Calculated properties

The Y-H pair (Y_La–H_i) in hexagonal La2O3 [P-3m1] (global-minimum configuration found for each charge state) was studied in HSE06 (remark: it may have changed its form; not checked against measurements), where its change in formation energy at -2% biaxial strain in the (001) plane (charge +1, Fermi level at the valence band top) equals 1 meV.

Within HSE06, N on O's site next to a vacancy of O in rhombohedral LaAlO3 [R-3c] (in its lowest form at each charge) (remark: rough, as the host's stress is far from linear; its two charges lie on unlike sites or axes; not checked against measurements) is found to have a pressure coefficient of the transition level's height above the valence band (+1/0) of -1 meV/GPa and a pressure coefficient of the transition level's depth below the conduction band (+1/0) of -8 meV/GPa.

Within harmonic transition-state theory on RPBE//rev-vdW-DF2, the reaction Rh(acac)(cod)* → Rh(CH3C(O)CHC(CH2)O)(cod)* + H* on Rh(100) (acac: acetylacetonate, cod: 1,5-cyclooctadiene) is found to have a log10 of the forward rate constant in s⁻¹ (200 °C) of 4.7, a log10 of the forward rate constant in s⁻¹ (300 °C) of 6.0, a log10 of the forward rate constant in s⁻¹ (400 °C) of 7.0 and a log10 of the reaction probability per collision from the gas (300 °C) of -13.4.

Within r²SCAN+rVV10, a single Au adatom on monolayer MoTe2 is found to have a distance to the nearest Te atom (at its lowest site) of 2.85 Å, a height above the clean surface's outermost atom (at its lowest site) of 2.00 Å, a Bader charge (at its lowest site) of -0.23 e and a magnitude of its Hirshfeld spin moment (at its lowest site) of 0.37 μB.

the gas-phase dissociative electron attachment e⁻ + Pt(CO)2(NCMe) → Pt(CO)(NCMe)⁻ (rearranged) + CO (NCMe: acetonitrile) was studied in ωB97M-V//ωB97X-D3(BJ) (remark: not checked against measurements), where its thermochemical threshold energy at 0 K equals 0.20 eV.

Within r²SCAN+rVV10, a single aluminum adatom on iridium (111) subjected to 3% in-plane biaxial compression is found to have a distance to the nearest Ir atom (at the easiest hop's saddle) of 2.40 Å, a height above the clean surface's outermost atom (at the easiest hop's saddle) of 2.03 Å, a Bader charge (at the easiest hop's saddle) of 1.32 e and a magnitude of its Hirshfeld spin moment (at the easiest hop's saddle) of 0.39 μB.

Within LAK on r²SCAN geometries, an O atom (bonded to 3 In and 1 Zn; 3.22 Å from the defect) at interstitial H (charge -1; as a hydroxyl; nearest metals In at 2.5 Å, In at 2.6 Å, In at 2.6 Å, Ga at 2.7 Å and Zn at 3.0 Å) in amorphous In-Ga-Zn-O (In:Ga:Zn = 5:1:3) (remark: such values missed their lab check; a learned potential made the glass; it may ionize in a larger cell; metals trap two of the electrons, and in HSE06 such forms are almost never as stable as charge +1) is found to have a quadrupole coupling C_Q of ¹⁷O of 1.81 MHz.

Within PBEsol ΔSCF on r²SCAN geometries, the F-Zr pair (F_O–Zr_Al) in sapphire (Al2O3) (charge -2, atom: Al with 1 F at 1.81 Å and 5 O at 1.97 to 2.10 Å, 1.8 Å from the defect) (remark: such values missed their lab check, which had only other elements) is found to have a core-level Al 2p binding-energy shift (relative to the perfect crystal) of -1.77 eV.

CH2CCH* dissociation into CH2* and CHC* on the Hf/N-terminated HfN(100) surface was studied in rev-vdW-DF2 (remark: not checked against measurements), where its reaction energy (each species adsorbed separately) equals 0.93 eV.

Within RPBE//rev-vdW-DF2, the reaction Ru(C2H5)Cp(CO)2* → Ru(C2H5)(CO)2* + (Cp)* on Ru(10-15) precovered with 8.9 O per nm² (in-plane cell area 1.69 nm²) (remark: the layer has a lower arrangement that the search missed; the layer rearranges into a higher form than its reference, and a lower one may exist; the search may have missed a lower arrangement of the layer; DFT didn't follow the whole path) is found to have an energy of the transition state relative to the gas-phase reactant of 2.55 eV.

gaseous Ge(dmae)2⁻ (doublet, rearranged, anion of: bis(2-dimethylaminoethoxo)germanium) was studied in ωB97X-D3(BJ) (remark: the ion is at best metastable), where its zero-point energy equals 7.827 eV.

Within HSE06, an O-vacancy defect with 2 added H near the interface of amorphous SiO2 on amorphous InGaZnO4, model 2 (1.2 angstroms inside the InGaZnO4 (amorphous) from interface 1) (remark: one site in one model; the defect moves or rebonds away from this site; an unsure charge correction; a lower structure may be missing; the passivant doesn't stay bonded at the defect; not checked against measurements) is found to have a binding energy (positive if bound) relative to 2 separate atoms of interstitial H 5.0 Å into the amorphous InGaZnO4 (Fermi level at the VBM of amorphous InGaZnO4) of -0.28 eV, a binding energy (positive if bound) relative to 2 separate atoms of interstitial H 5.0 Å into the amorphous InGaZnO4 (Fermi level at mid-gap of amorphous InGaZnO4) of -0.28 eV and a binding energy (positive if bound) relative to 2 separate atoms of interstitial H 5.0 Å into the amorphous InGaZnO4 (Fermi level at the CBM of amorphous InGaZnO4) of -0.28 eV.

Within rev-vdW-DF2, the reaction Al(Me-amd)Cl2* → Al(Me-amd)Cl* + Cl* on Al-terminated Ni2Al3(10-11) (Me-amd: N,N'-dimethylacetamidinate) (remark: the barrier may be far too high, as the path may not begin at the reactant's lowest pose) is found to have a Al-Cl distance in the transition state (breaking bond) of 3.33 Å, a magnitude of the transition state's imaginary frequency (rigid slab) of 41 cm-1, a net Bader charge on the adsorbate in the transition state of -1.78 e and a zero-point correction to the forward barrier of 0.00 eV.

Within rev-vdW-DF2, an isolated Zr adatom on siloxane-terminated α-quartz SiO2(0001) (remark: the same calculation in r2SCAN+rVV10 missed its lab check on barriers) is found to have a hopping diffusion barrier in the easiest direction of 0.192 eV and a hopping diffusion barrier in the second easiest direction of 0.217 eV.

Within r²SCAN with semicore states, an In atom (bonded to 6 O at 2.08 to 2.27 Å) in amorphous In-Ga-Zn oxide (In:Ga:Zn = 4:1:1) (defect-free, quenched sample 6) (remark: such values missed their lab check, which had only other elements; a learned potential made the glass) is found to have a quadrupole coupling C_Q of ¹¹⁵In of -115 MHz.

Within r²SCAN-D4/SMD//B3LYP-D4, the aqueous cleavage of the B-O bond of B(OH)F-OSi(OH)3 (a cluster model of borosilicate glass) by HO2⁻ (keeping its O-O bond) (3 further explicit waters, etchant at 1 mol/L, associative path) (remark: this method missed its lab check; the change with temperature is unreliable) is found to have a log10 of the Eyring rate per bond in s⁻¹ (80 °C, 1 mol/L of etchant) of 1.5.